| Formula | Symmetry | Functional | Result |
|---|---|---|---|
| CdAlBr4 | P-3 | r2SCAN+rVV10 | frequency of the highest optical mode at q = 0 neglecting LO–TO splitting 440 cm^-1; position of the strongest Raman peak between 120 and 400 cm⁻¹ 121 cm^-1; Raman scattering efficiency of the strongest peak in the 120–400 cm⁻¹ range 263.6 10⁻⁹ per cm and steradian; total Raman efficiency S_tot in the 120–400 cm⁻¹ window without LO lines 457.9 10⁻⁹ per cm and steradian; integrated intensity of the strongest Raman peak between 120 and 400 cm⁻¹ relative to the whole spectrum 26 % |
| ZnPtS2 | P42/mmc, No. 131 | DFT (r2SCAN) | magnetic moment 0.00 μB/atom |
| Al5AsO9 | P-3, No. 147 | r2SCAN+rVV10 | mass density 4.01 g/cm^3; formation energy with respect to competing phases 6 meV/atom; cohesion energy 6.18 eV atom⁻¹ |
| ZrTi3As2 | P4/mmm, No. 123 | phonons alone in r2SCAN, at 300 K | r2SCAN electron mean free path at 300 K 7.6 nm |